Computed values

- manganese vanadium cobalt germanide (Mn2VCo6Ge3) (Immm): r²SCAN+rVV10 (remark: doubtful: it includes the strain energy of another functional's geometry) energy of mixing from MnCo2Ge and VCo2Ge in the Fm-3m structure -18.13 meV/atom